First-principles data

compound; symmetry; case; functional; remark; highest zone-center phonon frequency [cm⁻¹]
Pb7SnS8; Fm-3m, No. 225; -; DFT (PBEsol); without LO-TO splitting; 236
Mn3SnGe2; P6/mmm, No. 191; -; SevenNet-0 (machine-learned potential); without LO-TO splitting; 272
MgSc2Rh; P4/mmm, No. 123; -; vdW-DF3-opt2; without LO-TO splitting; 243
NbWMo4; Cmmm; -; HISS; without LO-TO splitting; 307
C26H10F4S4; P21/c, No. 14; at 2 GPa; rVV10; without LO-TO splitting; 3181
C6Ge3Si5; R3m, No. 160; -; PET-OMAD-S (machine-learned potential); without LO-TO splitting; 1103
Co4InSn2Sb; I4/mmm, No. 139; -; hybrid DFT (HSE06); without LO-TO splitting; 248
SrPbNb4O12; P2/m, No. 10; -; SevenNet-l3i5 (machine-learned potential); without LO-TO splitting; 833
TaCo4Al3; I4/mmm, No. 139; -; EAM (force field); without LO-TO splitting; 296
Zr8In4Cd3Ga; I4/mmm, No. 139; -; PET-OMat-S (machine-learned potential); without LO-TO splitting; 211
Zr2VNiGe2; P-4m2, No. 115; -; DFT (LDA); without LO-TO splitting; 321
Ta5Nb5Mn2; Pmm2, No. 25; Pmm2 ordered phase, 52% dissimilar pairs; MACE-MPA-0 (machine-learned potential); without LO-TO splitting; 228
Ti2Cu3Al; Cmmm, No. 65; -; DFT (PBEsol); without LO-TO splitting; 319
ScGa2AlN4; I-4, No. 82; -; SevenNet-l3i5 (machine-learned potential); without LO-TO splitting; 647
Pd12InSn2; I4/m; -; PET-OMAD-S (machine-learned potential); without LO-TO splitting; 194
Ni4In5; I4/mmm; -; DFT (PBEsol); without LO-TO splitting; 198
Cs2InBr5; P4/mmm; -; DFT (PBEsol); without LO-TO splitting; 193
Cs2SnBr4I2; I4/mmm; -; BEEF-vdW; without LO-TO splitting; 179
Ta2VFe3; R-3m, No. 166; -; DFT (PBEsol); without LO-TO splitting; 360
MgAgZn2Te4; Ama2; -; PET-OMat-S (machine-learned potential); without LO-TO splitting; 240
Cs3TaSe4; I-42m, No. 121; -; DFT (PBEsol); without LO-TO splitting; 272
TaRu2Ni3Al4; P4mm, No. 99; -; SevenNet-0 (machine-learned potential); without LO-TO splitting; 355
Al3SiCP2N; Pm, No. 6; -; MACE-MPA-0 (machine-learned potential); without LO-TO splitting; 604
SrLi2Se2; C2/c; -; PET-OMat-S (machine-learned potential); without LO-TO splitting; 436